Computed values

| Formula | Space group | Functional | Remark | Calculated band-gap energy [eV] |
|---|---|---|---|---|
| Ga₉As₈N | P1 | HSE06 | - | 0.68 |
| NaScSnO₄ | Pmc2₁ | DD-r²SCANH with spin-orbit coupling | - | 5.83 |
| Nd₄Cu₂O₇ | C2/m | an optimally tuned hybrid | 4f levels left out | 3.95 |
| ErAlGeO₅ | Pbam | r2SCAN | 4f levels left out | 4.73 |
| BaZnOTe | Cmcm | HSE06 | - | 2.49 |
| La2MgPdO6 | P21/c | HSE06 | - | 3.52 |
| SrCaLaBiO₆ | Pc | HSE06 | - | 3.91 |
| ScPtGe | Pnma | r²SCAN+rVV10 | - | 0.00 |